DFT results

formula & case & method & remark & result \\
\hline
the reaction Si2H6* → SiH3SiH2* + H* on Si-terminated tetragonal MoSi2(112) precovered with 12.1 O per nm² & 1.24 nm² cell & r2SCAN+rVV10//rev-vdW-DF2 & the same calculation in rev-vdW-DF2 missed its lab check on clean surfaces' barriers; the layer has a lower arrangement that the search missed; the surface itself rearranges; may include a further rebuilding of the surface & E$_{a}$,app (from the gas-phase reactant) 0.48 eV \\
the reaction HCl* → Cl* + H* on Ir(111) precovered with 5.8 CO per nm² & 1.03 nm² cell & RPBE//rev-vdW-DF2 & any barrier to entering the layer is left out & E$_{a}$,app (from the gas-phase reactant) 0.44 eV \\
SiH$_{4}$(a) → SiH$_{3}$(a) + H(a) on the Ru(0001) surface with a preadsorbed silicon density of 11.8 atoms/nm² & surface cell area 1.02 nm² & r2SCAN+rVV10//rev-vdW-DF2 & the same calculation in rev-vdW-DF2 missed its lab check on clean surfaces' barriers; the layer has a lower arrangement that the search missed & E$_{a}$,app (from the gas-phase reactant) -0.10 eV \\
the reaction Mo(C6H6)(CO)3* → Mo(CO)3* + C6H6* on Mo(110) precovered with 11.4 O per nm² & 1.75 nm² cell & RPBE//rev-vdW-DF2 & the layer has a lower arrangement that the search missed; the surface itself rearranges; the layer rearranges into a higher form than its reference, and a lower one may exist; only an estimate, as no saddle converged & E$_{a}$,app (from the gas-phase reactant) 3.71 eV \\
reaction AlH(CH3)2* → Al(CH3)2* + H* on Al-terminated θ-CuAl2(001) precovered with 6.8 CH3 per nm² & surface cell area 1.46 nm² & optB88-vdW//rev-vdW-DF2 & the same calculation in rev-vdW-DF2 missed its lab check on clean surfaces' barriers; the barrier may be too high, as the path starts above the reactants' lowest state; the surface itself rearranges; the layer rearranges into a higher form than its reference, and a lower one may exist & E$_{a}$,app (from the gas-phase reactant) -0.19 eV; ΔE$_{a}$,app (covered − clean), with gas-phase reference states 0.95 eV \\
reaction C6H6* → cyclo[CCHCHCHCHCH]* + H* on Si-terminated C54-TiSi2(111) precovered with 18.4 Si per nm² & surface cell area 1.36 nm² & r2SCAN+rVV10//rev-vdW-DF2 & the same calculation in rev-vdW-DF2 missed its lab check on clean surfaces' barriers; the surface itself rearranges; the layer rearranges into a lower form than its reference; the layer is metastable; only an estimate, as no saddle converged & E$_{a}$,app (from the gas-phase reactant) -0.11 eV \\
surface reaction cyclo[CH(CH$_{2}$CH$_{3}$)CH$_{2}$CH$_{2}$CH$_{2}$CH$_{2}$](ads) → cyclo[C(CH$_{2}$CH$_{3}$)CH$_{2}$CH$_{2}$CH$_{2}$CH$_{2}$](ads) + H(ads) on Rh(211) & - & RPBE//rev-vdW-DF2 & - & E$_{a}$,app (from the gas-phase reactant) 1.20 eV \\
cleavage of hydrogen from surface-bound CH$_{3}$NH$_{2}$, with CH$_{3}$NH and H both staying adsorbed, on RuAl(100) terminated by aluminum & - & optB88-vdW//rev-vdW-DF2 & the same calculation in rev-vdW-DF2 missed its lab check & E$_{a}$,app (from the gas-phase reactant) -0.12 eV \\
SiI$_{3}$OC(CH$_{3}$)(CHC(CH$_{3}$)(O))* → SiI$_{2}$OC(CH$_{3}$)(CHC(CH$_{3}$)(O))* + I* on Co/Si-terminated CoSi(100) & - & optB88-vdW//rev-vdW-DF2 & the same calculation in rev-vdW-DF2 missed its lab check & E$_{a}$,app (from the gas-phase reactant) -2.59 eV \\